Computed values

| Compound | Case | Functional | Remark | Binding energy (positive if bound) relative to 2 separate atoms of interstitial F 5.4 Å into the amorphous In3GaZn2O8 (Fermi level at the VBM of amorphous In3GaZn2O8) [eV] | Binding energy (positive if bound) relative to 2 separate atoms of interstitial F 5.4 Å into the amorphous In3GaZn2O8 (Fermi level at mid-gap of amorphous In3GaZn2O8) [eV] | Binding energy (positive if bound) relative to 2 separate atoms of interstitial F 5.4 Å into the amorphous In3GaZn2O8 (Fermi level at the CBM of amorphous In3GaZn2O8) [eV] |
|---|---|---|---|---|---|---|
| O vacancy with 2 added F atoms near the amorphous HfO₂/amorphous In₃GaZn₂O₈ interface | a-In₃GaZn₂O₈ side of interface 1, d = 6.4 Å | r2SCAN meta-GGA | one site in one model; a lower structure may be missing; not checked against measurements | 0.01 | 1.62 | 1.62 |